Zr₅Au₄In (P4/mmm) was studied in r²SCAN, where its mean Zr Bader volume equals 15.6 Å^3, its mean Au Bader volume equals 24.3 Å^3 and its mean In Bader volume equals 25.3 Å^3.
Sr₄Ga(CN₂)N₃ (P2₁/c) was studied in r²SCAN, where its mean Sr Bader volume equals 17.8 Å^3, its mean Ga Bader volume equals 13.4 Å^3, its mean C Bader volume equals 6.5 Å^3 and its mean N Bader volume equals 18.7 Å^3.
Within r²SCAN, Y₃RuCu (Pmmn) is found to have a mean Y Bader volume of 19.0 Å^3, a mean Ru Bader volume of 32.9 Å^3 and a mean Cu Bader volume of 28.5 Å^3.
Within r²SCAN, MgPd4Zn2Ge (P4/mmm) is found to have a mean Mg Bader volume of 5.3 Å^3, a mean Pd Bader volume of 18.4 Å^3, a mean Zn Bader volume of 12.0 Å^3 and a mean Ge Bader volume of 13.7 Å^3.
Within r²SCAN, Y₉Mg₅Pt₄ (P4/mmm) is found to have a mean Y Bader volume of 19.4 Å^3, a mean Mg Bader volume of 26.3 Å^3 and a mean Pt Bader volume of 37.7 Å^3.
Within r²SCAN, Ba₃Ga₂Si₃ (Cmcm) is found to have a mean Ba Bader volume of 29.1 Å^3, a mean Ga Bader volume of 24.1 Å^3 and a mean Si Bader volume of 29.0 Å^3.
Within r²SCAN, Y₂Ag (Pnma) is found to have a mean Y Bader volume of 20.3 Å^3 and a mean Ag Bader volume of 40.9 Å^3.
ZnGa₅O₈ (F4̄3m) was studied in r²SCAN, where its mean Zn Bader volume equals 11.1 Å^3, its mean Ga Bader volume equals 8.0 Å^3 and its mean O Bader volume equals 12.1 Å^3.